DFT results

Within r2SCAN+rVV10, CsCuHfTe3 (space group P21/m) (remark: another defect is cheaper) is found to have a minimum anti-site pair energy of 1.74 eV.